Computed values

When BaLiAgGeSe4 (space group I-4) (+2% uniaxial strain along [001]) is calculated with PBEsol, the softest optical mode frequency at q = 0 (negative if unstable) is 38.25 1/cm.